Cu2O (cuprous oxide) (Pn-3m), Pd_i diffusion, path: the lowest for long-range travel, charge 0
functional: r²SCAN
remark: a rival form or path lies close; not checked against measurements
lowest principal value of the saddle's elastic dipole less the ground state's orientation average (positive if it expands the crystal): -3.5 eV
middle principal value of the saddle's elastic dipole less the ground state's orientation average (positive if it expands the crystal): -2.8 eV
highest principal value of the saddle's elastic dipole less the ground state's orientation average (positive if it expands the crystal): 4.2 eV